DFT results

formula  symmetry  method  result
Nb2CuSi2  P4/mbm  r2SCAN  formation enthalpy -0.40 eV per atom
TiHf3Ra4O12  P4/mmm  HSE06  calculated energy gap 3.27 eV